DFT results

- InAl3P3Sb (R3m, no. 160): DFT (LDA) (remark: without LO-TO splitting) highest-frequency Γ mode without LO–TO splitting 445 cm⁻¹
- IrB2 (Pmmn): TM D(E) averaged from about 0.2 eV below to about 0.2 eV above E_F 0.281 states/eV per atom
- L21 HfPd2Sn: BEEF-vdW D(E) averaged from about 0.2 eV below to about 0.2 eV above E_F 0.413 states/eV per atom, mean carrier speed at the Fermi energy 5.106 10⁵ m/s, second-order elastic constant C11 139.3 GPa, second-order elastic constant C12 141.9 GPa, second-order elastic constant C44 65.17 GPa
- HRhTe2 (Pmn21): HSE06+D3(BJ) ΔE_f -0.26 eV per atom